Computed values

formula & space group & theory & density ρ [g/cm³] & E$_{compound}$ − E$_{competing}$ phases [meV/atom] & cohesive energy E$_c$ [eV atom⁻¹] & electronic density of states at the Fermi level N(E$_F$) [per eV per atom] \\
\hline
Mo$_4$Ta & I4/m, #87 & r2SCAN & 11.69 & 6 & 6.20 & 0.43 \\